Calculated properties

ordered In0.5Ga0.5As0.5P0.5 (P1) was studied in GGA-PBE, where its formation energy per atom equals -0.28 eV atom⁻¹.